First-principles data

crystal & symmetry & method & energy of formation [eV per atom] \\
\hline
In2GaAs3 & I-4m2 & LDA & -0.23 \\